Simulation summary

| compound | symmetry | case | method | remark | average nearest-neighbour interatomic distance [Å] | film thickness measured between the outermost atomic centers [Å] | minimum distance between any two atoms [Å] |
|---|---|---|---|---|---|---|---|
| UMn<sub>4</sub>P<sub>2</sub> | P4<sub>2</sub>/mnm, #136 | (001)-oriented surface, 7.1 Å film | DFT-PBEsol | - | 2.348 | 5.604 | 2.247 |
| Heusler MnRu<sub>2</sub>Sn | - | (110)-oriented surface, 6.5 Å film | DFT-r2SCAN | not the ground state | 2.607 | 4.897 | 2.538 |